{"formula": "chalcopyrite cadmium germanium arsenide", "sg": "I-42d, #122", "xc": "PET-MAD-S 1.6 (machine-learned potential)", "formation energy [eV per atom]": -0.15, "measured": "formation enthalpy -64.8 kJ/mol"}
{"formula": "AsCl5Rb2", "sg": "I4mm, #107", "case": "on the lattice of Rb2AsBr5", "xc": "GGA-PBEsol", "remark": "without LO-TO splitting", "highest zone-center phonon frequency [cm⁻¹]": 363}
{"formula": "L12 Rh3Zr", "case": "+3.6% biaxial strain in the (111) plane, other dimensions held", "xc": "GGA-PBEsol", "density of states within about 0.2 eV of the Fermi level [states/eV per atom]": 0.993, "mean Fermi velocity [10⁵ m/s]": 3.960, "energy relative to the unstrained cell [meV/atom]": 62.33, "mean in-plane stress, positive in tension [GPa]": 16.82}
{"formula": "Cl5Fr2Li3", "sg": "C2/m, #12", "xc": "HSE", "theoretical band gap [eV]": 6.05}
{"formula": "TiRu3O8", "sg": "Immm", "xc": "HSE", "theoretical band gap [eV]": 0.00}
{"formula": "Cl3InK", "sg": "R3, #146", "case": "-1% biaxial strain in the (0001) plane", "xc": "r²SCAN", "static dielectric constant": 9.4}
{"formula": "MgSSe4Zn4", "sg": "I-4m2, #119", "case": "+2% uniaxial strain along [001]", "xc": "GGA-PBEsol", "volume [Å³ per atom]": 22.5}
{"formula": "zinc metasilicate", "sg": "R3c, #161", "xc": "HSE06+BSE", "refractive index at 589 nm with excitons": 1.940, "measured": "ZnSiO3 (amorphous): refractive index 1.65 (at 589 nm)"}
{"formula": "PPd5Si", "sg": "P4/mmm, #123", "case": "on the lattice of Ni5SiP", "xc": "r²SCAN", "theoretical band gap [eV]": 0.00}
{"formula": "BiInS2", "sg": "R3m, #160", "xc": "PET-OMat-S (machine-learned potential)", "volume [Å³ per atom]": 27.7}
{"formula": "HfZrSi", "sg": "P63/mmc", "xc": "HSE", "density of states within about 0.2 eV of the Fermi level [states/eV per atom]": 0.162, "shear modulus (Hill average) [GPa]": 77.37, "Young's modulus (Hill average) [GPa]": 195.3, "elastic constant C11 [GPa]": 243.4, "elastic constant C12 [GPa]": 100.8, "elastic constant C13 [GPa]": 75.96}
{"formula": "phosphorus", "sg": "P2/m, #10", "xc": "r²SCAN+D3(BJ)", "lattice constant a [Å]": 4.485, "lattice constant b [Å]": 3.288, "lattice constant c [Å]": 5.565, "density [g/cm³]": 2.583, "mean distance to the nearest neighbour [Å]": 2.208, "β of the conventional cell [°]": 103.9, "measured": "P (white, I-43m): density 1.823 g/cm³ (298 K)"}